1. monoclinic I4 Rb1 S1 Ta1 in C2: r2SCAN+D3(BJ) formation energy -1.21 eV per atom
2. rhombohedral As1 Sn2 Te1 in R-3m: optB86b-vdW lowest optical phonon at the zone centre (negative if imaginary) 51.68 cm⁻¹
3. Ga3Al2As2Sb3 in R3m: r2SCAN+D3(BJ) electron effective mass 0.10 electron masses
4. orthorhombic Si6 Ti1 Zr2 in C222: PBEsol calculated band gap 0.00 eV
5. monoclinic As2 In5 P2 Sb1 in Cm: r2SCAN+D3(BJ)-ATM (remark: doubtful: the gap is so narrow that the bands may be inverted) hole mass (harmonic mean over directions) 0.059 m_e
6. spinel germanium nitride: rMS-RPBEl calculated smallest direct gap 2.244 eV
7. trigonal Cd5 S2 Te4 Zn1 in P3m1: PET-OMAD-S (machine-learned potential) bulk modulus 46 GPa
8. orthorhombic Cs1 K2 O4 Rb1 Zn2 in Amm2: HSE06 (remark: doubtful: it includes the strain energy of another functional's geometry) energy of mixing from RbKZnO2 and CsKZnO2 in the I4mm structure 3.115 meV/atom